compound, theory, distance to the nearest Hf atom at the step's foot [angstrom], absolute Hirshfeld spin moment at the foot of the step [μB]
isolated Pt adatom at the A step of stepped Hf(0001) (square microfacet), GGA-PBEsol, 2.61, 0.00